Computed values

When orthorhombic Ga3Ir2Mg (Cmmm, #65) is calculated with r²SCAN, the width of hyperbolic range is 0.00 eV and the mean interband ε2 from 800 to 2500 nm is 14.
We ran r²SCAN on LaZrTiIr2 (I-4m2) and found that its width of hyperbolic range is 0.00 eV and its mean interband ε2 from 800 to 2500 nm is 28.
When hexagonal InTa4C2S (P-6m2, #187) is calculated with r²SCAN, the width of hyperbolic range is 0.00 eV and the mean interband ε2 from 800 to 2500 nm is 45.
We ran r²SCAN on orthorhombic CdNiZr (Cmcm, #63) and found that its width of hyperbolic range is 0.00 eV and its mean interband ε2 from 800 to 2500 nm is 33.
When tetragonal Zn4Cr (I4/m, #87) is calculated with r²SCAN, the width of hyperbolic range is 0.00 eV and the mean interband ε2 from 800 to 2500 nm is 46.
We ran r²SCAN on rhombohedral AuRh2Y4 (R-3m, #166) and found that its width of hyperbolic range is 0.00 eV and its mean interband ε2 from 800 to 2500 nm is 31.
We ran r²SCAN on tetragonal BiSn4In5 (P4/mmm, #123) and found that its width of hyperbolic range is 0.00 eV and its mean interband ε2 from 800 to 2500 nm is 50.
We ran r²SCAN on Sr2Rh3Ga5 (Ibam) and found that its width of hyperbolic range is 0.00 eV and its mean interband ε2 from 800 to 2500 nm is 39.
We ran r²SCAN on hexagonal PtCaAs (P-6m2, #187) and found that its width of hyperbolic range is 0.41 eV and its mean interband ε2 from 800 to 2500 nm is 12.
When monoclinic Sr3Ge4Si2 (C2/m, #12) is calculated with r²SCAN, the width of hyperbolic range is 0.00 eV and the mean interband ε2 from 800 to 2500 nm is 29.
We ran r2SCAN+rVV10 on monoclinic ordered La3SiTe1.5Se0.5 (C2/m, #12) and found that its width of hyperbolic range is 0.00 eV and its mean interband ε2 from 800 to 2500 nm is 5.2.
We ran r²SCAN on orthorhombic Cd5Rh2 (Pbam, #55) and found that its width of hyperbolic range is 0.00 eV and its mean interband ε2 from 800 to 2500 nm is 21.
We ran r²SCAN on orthorhombic Zn4Au4Zr3 (Immm, #71) and found that its width of hyperbolic range is 0.00 eV and its mean interband ε2 from 800 to 2500 nm is 41.
We ran r²SCAN on orthorhombic BiRh6Mg5 (Cmmm, #65) and found that its width of hyperbolic range is 0.00 eV and its mean interband ε2 from 800 to 2500 nm is 24.
We ran r²SCAN on ErFe4B (P6/mmm) and found that its width of hyperbolic range is 0.00 eV and its mean interband ε2 from 800 to 2500 nm is 39.
We ran r²SCAN on orthorhombic Al7Cu5La (Imm2, #44) and found that its width of hyperbolic range is 0.00 eV and its mean interband ε2 from 800 to 2500 nm is 38.
We ran r²SCAN on monoclinic Zn2Cu5 (C2/c, #15) and found that its width of hyperbolic range is 0.00 eV and its mean interband ε2 from 800 to 2500 nm is 25.
When tetragonal Ga2Zn5Ag (I4/mmm, #139) is calculated with r²SCAN, the width of hyperbolic range is 0.00 eV and the mean interband ε2 from 800 to 2500 nm is 46.
We ran r²SCAN on tetragonal SnPd7As2Te2 (I4/mmm, #139) and found that its width of hyperbolic range is 0.34 eV and its mean interband ε2 from 800 to 2500 nm is 42.
We ran r²SCAN on LaNiCuSn2 (P4/nmm) and found that its width of hyperbolic range is 0.00 eV and its mean interband ε2 from 800 to 2500 nm is 29.
We ran r²SCAN on orthorhombic Ir2Ru3Ca2B4 (Fmmm, #69) and found that its width of hyperbolic range is 0.00 eV and its mean interband ε2 from 800 to 2500 nm is 37.
We ran r²SCAN on orthorhombic Au2Y (Cmcm, #63) and found that its width of hyperbolic range is 0.00 eV and its mean interband ε2 from 800 to 2500 nm is 43.
We ran r²SCAN on tetragonal AuBa3 (P4/mmm, #123) and found that its width of hyperbolic range is 0.00 eV and its mean interband ε2 from 800 to 2500 nm is 22.
We ran r²SCAN on tetragonal AgSc2La (P4/mmm, #123) and found that its width of hyperbolic range is 0.00 eV and its mean interband ε2 from 800 to 2500 nm is 36.